Simulation summary

Ru1 Ti1 [Pm-3m, cubic], Sc diffusing by the vacancy mechanism, starting from an Sc_Ru–V_Ru pair, whose minimum-energy arrangement puts Sc on the Ti sublattice; DFT (r2SCAN) (remark: not checked against measurements; a structure wasn't relaxed in its final electronic state; may not be converged with the cell's size; the host rearranges differently round the pair and the lone vacancy); solute-vacancy binding energy (positive if they attract): 0.72 eV